First-principles data

According to r²SCAN, the (Sn_Y + Y_Sn) defect complex in Y3Sn4 (Cmcm) (charge: 0) has a defect formation energy E_form of a closely spaced antisite pair of 2.46 eV.
At the r²SCAN+U level, Ba and Co on each other's sites in BaCo(PO4)2 (C2/m) (charge: 0) shows a defect formation energy E_form of a closely spaced antisite pair of 6.02 eV.
At the r²SCAN level, the (Al_Ge + Ge_Al) defect complex in YAlGeO5 (Pbam) (charge: 0) shows a defect formation energy E_form of a closely spaced antisite pair of 0.29 eV.
According to r²SCAN+rVV10, the (Cu_P + P_Cu) defect complex in CuP10 (P-1) (charge: 0) has a defect formation energy E_form of a closely spaced antisite pair of 2.55 eV.
At the r²SCAN level, Ni and Sb on each other's sites in Ni3Sb (Pmmn) (charge: 0) shows a defect formation energy E_form of a closely spaced antisite pair of 1.99 eV.
According to r²SCAN, the (Ga_Hf + Hf_Ga) defect complex in D022 HfGa3 (charge: 0) has a defect formation energy E_form of a closely spaced antisite pair of 2.73 eV.
At the r²SCAN level, Si and Sr on each other's sites in CrB-type SrSi (Cmcm) (charge: 0) (remark: ends as another defect, in which an exchanged atom lies far from the site that it was given) shows a defect formation energy E_form of a closely spaced antisite pair of 4.79 eV.
At the r²SCAN level, the (Hf_Sr + Sr_Hf) defect complex in perovskite SrHfS3 (charge: 0) shows a defect formation energy E_form of a closely spaced antisite pair of 2.64 eV.
According to r²SCAN+rVV10, the (As_Si + Si_As) defect complex in SiAsSe3 (R-3) (charge: 0) has a defect formation energy E_form of a closely spaced antisite pair of 1.85 eV.
According to r²SCAN, the (Ba_Ti + Ti_Ba) defect complex in BaTi4O9 (Pmmn) (charge: 0) (remark: ends as another defect, in which an exchanged atom lies far from the site that it was given) has a defect formation energy E_form of a closely spaced antisite pair of 3.01 eV.
At the r²SCAN level, the (Al_Ga + Ga_Al) defect complex in GaAl3P4 (P-43m) (charge: 0) shows a defect formation energy E_form of a closely spaced antisite pair of -0.01 eV.
According to r²SCAN, Nb and Ta on each other's sites in Ta2NbRh9 (P4/mmm) (charge: 0) has a defect formation energy E_form of a closely spaced antisite pair of 0.01 eV.
At the r²SCAN+rVV10 level, the (As_Sb + Sb_As) defect complex in Ga4SbAs3 (P-43m) (charge: 0) shows a defect formation energy E_form of a closely spaced antisite pair of -0.17 eV.
At the r²SCAN level, the (Bi_Nb + Nb_Bi) defect complex in beta-BiNbO4 (charge: 0) shows a defect formation energy E_form of a closely spaced antisite pair of 2.08 eV.
At the r²SCAN level, the (Cr_Pd + Pd_Cr) defect complex in Cr3PdN (P-4m2) (charge: 0) shows a defect formation energy E_form of a closely spaced antisite pair of 2.18 eV.
According to r²SCAN+rVV10, the (Bi_Te + Te_Bi) defect complex in BiInTe (Pnma) (charge: 0) has a defect formation energy E_form of a closely spaced antisite pair of 0.65 eV.